Simulation summary

| Formula | System | Theory | Remark | Result |
|---|---|---|---|---|
| V_O + H near the interface of a-Al$_{2}$O$_{3}$ on a-SiO$_{2}$ | 0.5 Å into the a-SiO$_{2}$ from interface 1 | TASK | one site in one model; shallow levels aren't counted; the passivant doesn't stay bonded at the defect; includes a wider rearrangement of the stack; its depth differs with its charge | most stable defect charge state with the Fermi energy at the amorphous Al$_{2}$O$_{3}$ valence-band edge 3 e; stable charge state with the Fermi level at the conduction band minimum of a-Al$_{2}$O$_{3}$ -1 e |
| non-crystalline Ga-Zn oxide of metal composition Ga:Zn = 1:1 | Ga atom (bonded to 5 O; to 4 O without the defect; 3.74 Å from the defect) at an O vacancy (charge +2; the missing O was bonded to 2 Ga and 1 Zn; nearest metals Zn at 2.0 Å, Ga at 2.2 Å, Ga at 2.9 Å, Zn at 3.3 Å and Ga at 3.5 Å) | HSE06 on r2SCAN geometries | such values missed their lab check; a learned potential made the glass | ⁷¹Ga quadrupolar coupling constant C_Q -18.5 MHz |
| Nb adatom on a free-standing 1T-TiS$_{2}$ monolayer with a nearest-neighbour S divacancy across the layer, one vacancy in the top and one in the bottom face | at its landing site | r2SCAN+rVV10 | - | net Bader charge of Nb 1.02 e; nearest-neighbour Nb–S distance 2.35 Å; nearest-neighbour Nb–Ti distance 2.63 Å |
| amorphous In-Ga-Zn oxide (In:Ga:Zn = 1:2:1) | O atom (bonded to 1 In and 2 Ga; to 2 In and 2 Ga without the defect; 3.30 Å from the defect) at an O vacancy (charge 0; the missing O was bonded to 1 In and 2 Ga; nearest metals Ga at 1.4 Å, Ga at 1.5 Å, In at 3.3 Å, In at 3.4 Å and Ga at 3.5 Å) | LAK on r2SCAN geometries | such values missed their lab check; a learned potential made the glass; includes a lasting rearrangement of the glass | electric quadrupole coupling constant C_Q of the O-17 nucleus 4.75 MHz |